Computed values

crystal	system	method	remark	result
aqueous H2O2 + NH3 oxidation of the Si–H bond of SiH–H on the edge of a Si₁₀ cage (H-capped cluster model of Si(100))	3 further explicit waters, etchant at 1 mol/L, its parts already together, multistep oxidation	ωB97M-V/C-PCM//B3LYP-D4	this method missed its lab check; probably too high, as this functional overestimates saddles with a long O-O bond	ΔG(25 °C) for separated reactants → TS2 (Si–H and O–O cleavage with H–O formation and H transfer) 115.6 kJ mol⁻¹
wet-etch hydrolysis of the Si-N bond in the nitride cluster model Si(NHSiH3)2(OH)-NHSiH3 of silicon nitride by water with acetic acid help	3 further explicit waters, etchant at 1 mol/L, associative path	r²SCAN-D4/SMD//B3LYP-D4	this method missed its lab check; in ωB97M-V/SMD it lies below a neighboring minimum, so is no barrier from that side	ΔG(isolated reactants → transition state 2) for cleavage of the Si–N bond at 25 °C 23.4 kJ mol⁻¹